Calculated properties

Crystal  Symmetry  System  Functional  Result
3R-InSe  -  2D sheet, 1-layer  LDA  ionization energy 6.23 eV
NaBiSSe(11-20) slab  No. 160  d_slab = 8.3 Å  HSE06@PBE  ionization energy 5.31 eV
PbSiGe18  No. 6  -  PBEsol  mean distance from Si to its 4 nearest neighbours 2.410 Å; mean distance from Pb to its 4 nearest neighbours 2.644 Å
TiNiGeSi  Pmn21  (100) surface, 7.7 Å film  LDA  density of states within about 0.2 eV of the Fermi level 0.533 states/eV per atom